Calculated properties

HSE gives SrPt2ZnCd (space group I-4m2, #119) (remark: doubtful: it includes the strain energy of another functional's geometry) a heat of formation of -0.66 eV per atom. r2SCAN+rVV10 gives SnPt2S2Se4 (space group C2/m, #12) a heat of formation of -0.51 eV per atom. r²SCAN predicts that C5Ge2Si3 (space group R3m, #160) has a heat of formation of 0.58 eV per atom. r²SCAN predicts that Ta3C2 (space group P4/mbm, #127) has a heat of formation of -0.23 eV per atom. r²SCAN predicts that AuGe2SiP4 (space group Fmm2) (remark: doubtful: the cell's symmetry or starting geometry may have kept it from a lower structure) has a heat of formation of -0.03 eV per atom. r2SCAN+SOC predicts that ZnGaAlSeTe3 (space group P1, #1) has a heat of formation of -0.59 eV per atom. GAM gives Ag2ZnPbO4 (space group I-4, #82) (remark: doubtful: it relaxed to a cell whose proportions differ from the given one's by over 8%) a heat of formation of -0.58 eV per atom. PET-OMat-S (machine-learned potential) gives HgSnAsSb (space group R3m, #160) a heat of formation of 0.04 eV per atom.